Simulation summary

Q: What does HSE06-D3(BJ)//r²SCAN+rVV10 give for the etch step (*O)2SiF2 + HCl(g) + NH3(g) → (*O)SiClF2 + *OH + NH3(g) (HCl breaking the Si-O back bond, with NH3 as the proton's relay; once the site has reacted with 1 HF) on α-cristobalite SiO2(101) surface with 4.9 single silanols/nm² (1.63 nm² slab model)?
A: The theoretical gap of the thin slab with its surface states (before the step) is 7.72 eV, the highest occupied level of the slab (before the step, relative to vacuum) is -9.16 eV, the lowest unoccupied level of the slab (before the step, relative to vacuum) is -1.44 eV, the theoretical gap of the thin slab with its surface states (after the step, with any gaseous product gone) is 7.51 eV, the highest occupied level of the slab (after the step, with any gaseous product gone, relative to vacuum) is -8.84 eV and the lowest unoccupied level of the slab (after the step, with any gaseous product gone, relative to vacuum) is -1.33 eV.